{"formula": "BaTa₂O₆", "sg": "#162", "xc": "r2SCAN shifted to the HSE06 gap", "onset of direct absorption at 1 per μm [eV]": 6.22, "computed onset above band gap [eV]": 0.26, "onset of direct absorption at 10 per μm [eV]": 6.34, "direct absorption at 589 nm [per μm]": 0.00, "efficiency of an ideal solar cell 0.5 μm thick by direct absorption [%]": 0.0}
{"formula": "C₅H₂₂B₁₁NSn", "sg": "#2", "xc": "r2SCAN+rVV10 shifted to the HSE06 gap", "onset of direct absorption at 1 per μm [eV]": 4.58, "computed onset above band gap [eV]": 0.06, "onset of direct absorption at 10 per μm [eV]": 4.71, "direct absorption at 589 nm [per μm]": 0.00, "efficiency of an ideal solar cell 0.5 μm thick by direct absorption [%]": 0.0}
{"formula": "SrPdNpO₆", "sg": "#163", "xc": "r2SCAN shifted to the HSE06 gap", "onset of direct absorption at 1 per μm [eV]": 3.01, "computed onset above band gap [eV]": 0.04, "onset of direct absorption at 10 per μm [eV]": 3.96, "direct absorption at 589 nm [per μm]": 0.00, "efficiency of an ideal solar cell 0.5 μm thick by direct absorption [%]": 4.1}
{"formula": "CaIrF₅", "sg": "#15", "xc": "r2SCAN shifted to the HSE06 gap", "onset of direct absorption at 1 per μm [eV]": 4.04, "computed onset above band gap [eV]": 0.90, "onset of direct absorption at 10 per μm [eV]": 4.17, "direct absorption at 589 nm [per μm]": 0.00, "efficiency of an ideal solar cell 0.5 μm thick by direct absorption [%]": 0.1}